At the r2SCAN level, LaNi₂S₄ (I4₁/a) shows an E_f of -1.10 eV/atom.